Q: What does PET-OMat-S (machine-learned potential) give for CeCs$_2$Br$_6$ (space group P-3m1)?
A: The elastic constant C$_{44}$ is 1.17 GPa and the Voigt-Reuss-Hill Poisson ratio ν$_{VRH}$ is 0.326.

Task: estimate the EAM (force field) result for Co5Pt4Ni (space group P3m1).
Answer: elastic constant C$_{44}$ 59.59 GPa, Voigt-Reuss-Hill Poisson ratio ν$_{VRH}$ 0.371, polycrystalline P-wave velocity 4.393 km/s, speed of sound (shear waves, polycrystal) 1.988 km/s and θ$_D$ from elastic constants 287.1 K

Task: estimate the EAM (force field) result for Pd$_7$W (space group I4/mmm).
Answer: elastic constant C$_{44}$ 66.92 GPa, Voigt-Reuss-Hill Poisson ratio ν$_{VRH}$ 0.397, polycrystalline P-wave velocity 4.220 km/s, speed of sound (shear waves, polycrystal) 1.745 km/s and θ$_D$ from elastic constants 237.1 K

Task: estimate the PET-OMat-S+D3(BJ) (machine-learned potential) result for PbGa$_2$CdAs$_4$ (space group I-42m).
Answer: elastic constant C$_{44}$ 33.38 GPa, Voigt-Reuss-Hill Poisson ratio ν$_{VRH}$ 0.306, polycrystalline P-wave velocity 3.814 km/s, speed of sound (shear waves, polycrystal) 2.015 km/s and θ$_D$ from elastic constants 225.7 K

Task: estimate the SevenNet-l3i5 (machine-learned potential) result for CoNbZrSi$_2$ (space group I-4m2).
Answer: elastic constant C$_{44}$ 54.54 GPa, Voigt-Reuss-Hill Poisson ratio ν$_{VRH}$ 0.364, polycrystalline P-wave velocity 5.992 km/s, speed of sound (shear waves, polycrystal) 2.769 km/s and θ$_D$ from elastic constants 369.6 K

Task: estimate the PBEsol result for indium(I) oxide (space group P-3m1).
Answer: elastic constant C$_{44}$ -7.79 GPa

Q: What does PET-OMat-S (machine-learned potential) give for NiCoFeMn (space group R3m)?
A: The elastic constant C$_{44}$ is 89.75 GPa, the Voigt-Reuss-Hill Poisson ratio ν$_{VRH}$ is -0.321, the polycrystalline P-wave velocity is 4.092 km/s, the speed of sound (shear waves, polycrystal) is 3.226 km/s and the θ$_D$ from elastic constants is 463.7 K.
When NiCoFeMn (Fm-3m) is measured, the Poisson's ratio is 0.22 (polycrystal).

Task: estimate the PET-MAD-S 1.6 (machine-learned potential) result for RbCsH$_2$ (space group P4/mmm).
Answer: elastic constant C$_{44}$ 7.04 GPa, Voigt-Reuss-Hill Poisson ratio ν$_{VRH}$ 0.183, polycrystalline P-wave velocity 2.969 km/s, speed of sound (shear waves, polycrystal) 1.849 km/s and θ$_D$ from elastic constants 205.6 K

Q: What does MACE-MPA-0 (machine-learned potential) give for Pt$_5$MnSb (space group P4/mmm)?
A: The elastic constant C$_{44}$ is 65.93 GPa, the Voigt-Reuss-Hill Poisson ratio ν$_{VRH}$ is 0.352, the polycrystalline P-wave velocity is 4.118 km/s, the speed of sound (shear waves, polycrystal) is 1.966 km/s and the θ$_D$ from elastic constants is 255.5 K.

Task: estimate the r²SCAN result for CsCl-type LaMg.
Answer: elastic constant C$_{44}$ 37.09 GPa and Voigt-Reuss-Hill Poisson ratio ν$_{VRH}$ 0.253

Task: estimate the Stillinger-Weber (force field) result for Hg$_2$Zn$_2$STe$_3$ (space group R3m).
Answer: elastic constant C$_{44}$ 17.56 GPa, Voigt-Reuss-Hill Poisson ratio ν$_{VRH}$ 0.342, polycrystalline P-wave velocity 3.321 km/s, speed of sound (shear waves, polycrystal) 1.627 km/s and θ$_D$ from elastic constants 177.8 K

Task: estimate the PET-MAD-S 1.6 (machine-learned potential) result for SnSi$_4$C$_5$ (space group P3m1).
Answer: elastic constant C$_{44}$ 122.9 GPa, Voigt-Reuss-Hill Poisson ratio ν$_{VRH}$ 0.196, Vickers hardness H$_V$ from an empirical formula 22.50 GPa, polycrystalline P-wave velocity 9.674 km/s, speed of sound (shear waves, polycrystal) 5.950 km/s and θ$_D$ from elastic constants 866.4 K

Q: What does PET-OMat-S (machine-learned potential) give for MoZr$_2$Hg (space group P4/mmm)?
A: The elastic constant C$_{44}$ is 23.70 GPa, the Voigt-Reuss-Hill Poisson ratio ν$_{VRH}$ is 0.372, the polycrystalline P-wave velocity is 3.817 km/s, the speed of sound (shear waves, polycrystal) is 1.722 km/s and the θ$_D$ from elastic constants is 211.5 K.

Q: What does PET-OMAD-S (machine-learned potential) give for NiAs-type barium monoxide (space group P6$_3$/mmc)?
A: The elastic constant C$_{44}$ is 24.41 GPa, the Voigt-Reuss-Hill Poisson ratio ν$_{VRH}$ is 0.326, the polycrystalline P-wave velocity is 4.149 km/s, the speed of sound (shear waves, polycrystal) is 2.110 km/s and the θ$_D$ from elastic constants is 258.7 K.
Measurements on BaO (rock salt, Fm-3m) find a Poisson's ratio of 0.297 (298 K, adiabatic, Hill average of single-crystal constants, ultrasonic pulse), a longitudinal speed of sound of 4.489 km/s (280 K, adiabatic, Hill average of single-crystal constants, ultrasonic pulse), a transverse speed of sound of 2.43 km/s (polycrystal) and a Debye temperature of 291.6 K (298 K, from elastic constants, Hill average of single-crystal constants).

Q: What does PET-MAD-S 1.6 (machine-learned potential) give for AlPd$_2$ (space group P6$_3$/mmc)?
A: The elastic constant C$_{44}$ is 38.75 GPa, the Voigt-Reuss-Hill Poisson ratio ν$_{VRH}$ is 0.381, the polycrystalline P-wave velocity is 4.829 km/s, the speed of sound (shear waves, polycrystal) is 2.115 km/s and the θ$_D$ from elastic constants is 291.7 K.

Task: estimate the PET-MAD-S 1.6 (machine-learned potential) result for Zn$_3$Ta$_5$ (space group I4/mcm).
Answer: elastic constant C$_{44}$ 57.33 GPa, Voigt-Reuss-Hill Poisson ratio ν$_{VRH}$ 0.312, polycrystalline P-wave velocity 4.323 km/s, speed of sound (shear waves, polycrystal) 2.261 km/s and θ$_D$ from elastic constants 297.1 K

Q: What does PET-OMat-S (machine-learned potential) give for InFe$_2$S$_2$ (space group I4/mmm)?
A: The elastic constant C$_{44}$ is 5.71 GPa and the Voigt-Reuss-Hill Poisson ratio ν$_{VRH}$ is 0.350.

Task: estimate the PET-OMat-S (machine-learned potential) result for CaZrSO6 (space group P312).
Answer: elastic constant C$_{44}$ 36.36 GPa, Voigt-Reuss-Hill Poisson ratio ν$_{VRH}$ 0.302, polycrystalline P-wave velocity 6.673 km/s, speed of sound (shear waves, polycrystal) 3.555 km/s and θ$_D$ from elastic constants 510.6 K

Task: estimate the SevenNet-l3i5 (machine-learned potential) result for Ga$_2$Zn$_2$YLa (space group P-3m1).
Answer: elastic constant C$_{44}$ 24.15 GPa, Voigt-Reuss-Hill Poisson ratio ν$_{VRH}$ 0.341, polycrystalline P-wave velocity 3.990 km/s, speed of sound (shear waves, polycrystal) 1.960 km/s and θ$_D$ from elastic constants 233.5 K

Task: estimate the r²SCAN result for cubic SmIr₃B (space group Pm3̄m).
Answer: elastic constant C$_{44}$ 74.11 GPa, largest atomic spin magnetic moment 5.047 μ_B, Voigt-Reuss-Hill Poisson ratio ν$_{VRH}$ 0.308, polycrystalline P-wave velocity 4.672 km/s, speed of sound (shear waves, polycrystal) 2.460 km/s and θ$_D$ from elastic constants 330.4 K

Task: estimate the PET-MAD-S 1.6 (machine-learned potential) result for Ga$_2$CaPo$_4$ (space group I422).
Answer: elastic constant C$_{44}$ 16.51 GPa and Voigt-Reuss-Hill Poisson ratio ν$_{VRH}$ 0.296

Q: What does MACE-MPA-0 (machine-learned potential) give for GaAl6P7 (space group R3m)?
A: The elastic constant C$_{44}$ is 38.05 GPa, the Voigt-Reuss-Hill Poisson ratio ν$_{VRH}$ is 0.297, the Vickers hardness H$_V$ from an empirical formula is 6.602 GPa, the polycrystalline P-wave velocity is 7.687 km/s, the speed of sound (shear waves, polycrystal) is 4.127 km/s and the θ$_D$ from elastic constants is 499.5 K.

Task: estimate the MACE-MPA-0 (machine-learned potential) result for TiSi$_4$C$_5$ (space group R3m).
Answer: elastic constant C$_{44}$ 95.41 GPa, Voigt-Reuss-Hill Poisson ratio ν$_{VRH}$ 0.260, polycrystalline P-wave velocity 10.38 km/s, speed of sound (shear waves, polycrystal) 5.913 km/s and θ$_D$ from elastic constants 876.9 K

Task: estimate the rVV10 result for InB$_2$N$_3$ (space group P6$_3$/m).
Answer: elastic constant C$_{44}$ -3.09 GPa